Calculations on the neutral V_La defect (site 1 of 2) in NaLa2TaO6 in R3, No. 146 (periodic cell with 30 atoms) with PBEsol (remark: doubtful: the cell, or its vacuum, may be too small for this result) yield a largest atomic spin magnetic moment of 0.929 Bohr magnetons.